At the PBEsol+DMFT level, ZrNb2Al (P4/mmm) shows a maximum dynamically screened moment of a d shell in the paramagnetic state of 0.143 Bohr magnetons, a max. instantaneous d moment of 1.769 Bohr magnetons and a quasiparticle mass enhancement 1/Z of 1.094.